Computed values

HSE06 on r2SCAN geometries predicts that an O atom (neighbours Ga at 1.87 Å (which has 4 O), In at 2.08 Å (5 O), In at 2.17 Å (4 O), Zn at 2.37 Å (6 O); 3.44 Å from the defect) at an O vacancy (charge +1; the missing O was bonded to 2 In, 1 Ga and 1 Zn; nearest metals In at 1.9 Å, Zn at 2.3 Å, In at 2.8 Å, Ga at 3.3 Å and Ga at 3.4 Å) in amorphous InGaZnO4 generated with a cooling rate of 270 K/ps (remark: not checked against measurements; a learned potential made the glass; it may ionize in a larger cell; this form is never the stable one in HSE06) has an isotropic component of the ¹⁷O hyperfine tensor of -87.0 MHz, a smallest-magnitude principal value of the ¹⁷O hyperfine tensor of -76.0 MHz, a principal value of A(¹⁷O) with the second-largest magnitude of -76.0 MHz and a ¹⁷O hyperfine principal value (largest in magnitude) of -109 MHz.